formula, symmetry, case, functional, result
NbPt, Pmma, -, DFT-HSE06, average DOS within approximately ±0.2 eV of the Fermi level 0.612 states/eV per atom; mean carrier speed at the Fermi energy 5.037 10⁵ m/s
Ca2RuGa3, R-3m, -, mBEEF, average DOS within approximately ±0.2 eV of the Fermi level 0.568 states/eV per atom
La3SeS2, #164, -, DFT-r2SCAN, average DOS within approximately ±0.2 eV of the Fermi level 0.585 states/eV per atom; direction-averaged Drude plasma frequency 4.739 eV; Drude plasma frequency for light polarized in the basal plane 4.691 eV; Drude ħω_p (c-axis component) 4.833 eV; directionally averaged resistivity–mean free path product 14.39 10⁻¹⁶ Ω m²; ρλ perpendicular to the c-axis 14.42 10⁻¹⁶ Ω m²
ZrVNbN3, #156, -, DFT-PBEsol, average DOS within approximately ±0.2 eV of the Fermi level 0.583 states/eV per atom; GH 147.2 GPa; E_VRH 380.6 GPa; second-order elastic constant C11 480.4 GPa; second-order elastic constant C12 190.2 GPa; second-order elastic constant C13 242.1 GPa
ZrNi2Sn, #194, -, WC, average DOS within approximately ±0.2 eV of the Fermi level 0.698 states/eV per atom
In2CO, I-42d, -, vdW-DF3-opt1, average DOS within approximately ±0.2 eV of the Fermi level 0.121 states/eV per atom
Cu3Au-type VIr3, -, -, DFT (LDA), average DOS within approximately ±0.2 eV of the Fermi level 0.570 states/eV per atom; mean carrier speed at the Fermi energy 4.671 10⁵ m/s
HfSnS2Se2, #8, -3% axial strain in the [001] direction, rVV10, average DOS within approximately ±0.2 eV of the Fermi level 0.234 states/eV per atom; strain energy per atom 4.845 meV per atom; σ_uniaxial (tensile > 0) -2.082 GPa